At the r2SCAN+rVV10 level, BaGa in R-3m shows a 400–700 nm absorption cross section per volume of a sphere in water in the small-particle limit of 25 μm²/μm³ and a 700–1350 nm absorption cross section per volume of a sphere in water in the small-particle limit of 7.8 μm²/μm³. At the r2SCAN level, tetragonal La2Ni4BiAs3 in P-4m2 shows an average interband ε₂ between 800 and 2500 nm of 29. At the r2SCAN+rVV10 level, monoclinic Ba3YAs3 in P21/c shows an electron band mass of 1.50 m0. At the r2SCAN level, hexagonal MoMnGaC in P-6m2 shows a bulk elastic modulus of 149 GPa. According to r2SCAN, orthorhombic Pd5Si in Cmcm has an intensity reflection coefficient at 450 nm of 55 %, an intensity reflection coefficient at 550 nm of 61 %, an intensity reflection coefficient at 633 nm of 64 % and an intensity reflection coefficient at 650 nm of 64 %. According to r2SCAN+rVV10, rhombohedral Cs2Na2ZnAs2 in R-3m has an average Bader charge of Cs of 0.67 e, an average Bader charge of Na of 0.81 e, an average Bader charge of Zn of 0.00 e and an average Bader charge of As of -1.48 e. At the r2SCAN level, trigonal NiPt7Cu4 in P-3m1 shows a magnetisation μ0M of 0.12 T and a spin polarization P at the Fermi energy of -7 %. According to r2SCAN+rVV10, C5H4BrNO3 in Pna21 has a DOS effective mass md* of the conduction band of 10 m0, a 300 K effective density of conduction-band states NC of 7.9e+20 cm^-3, an energy separation between the two lowest conduction bands of 0.00 eV, a mh* of 17 m0, an effective hole mass for density of states calculations of 14 m0 and an effective valence band density of states (300 K) of 1.4e+21 cm^-3.